When ThTcRuP2 (I-4m2) is calculated with r2SCAN, the formation energy is -1.1 eV/atom.

Experimentally, Li2SeO4 (R-3) has a formation enthalpy of -1127.7 kJ/mol, or -1.6697 eV/atom (single crystal, 298.15 K, solution calorimetry). When lithium selenate (Li2SeO4) (No. 122) is calculated with r2SCAN, the formation energy is -1.6 eV/atom.

We ran r2SCAN on In2 Rh2 Sn1 (No. 164) and found that its formation energy is -0.5 eV/atom.

We ran r2SCAN+rVV10 on Zr2SnC MAX phase (P63/mmc) and found that its formation energy is -0.9 eV/atom.

We ran PBEsol on Pb5 Sn4 Te10 (No. 12) and found that its formation energy is -0.3 eV/atom.

In the lab, Cs2S (Pnma) shows a formation enthalpy of -359.8 kJ/mol (single crystal, 298 K). We ran r2SCAN+rVV10 on cesium sulfide (Cs2S) (No. 225) and found that its formation energy is -1.3 eV/atom.

We ran r2SCAN+rVV10 on As1 Cu1 Pb1 S3 (No. 31) and found that its formation energy is -0.4 eV/atom.

When Ag5 Cu1 Pd2 (No. 107) (NSP calculation) is calculated with r2SCAN, the formation energy is 0.0 eV/atom.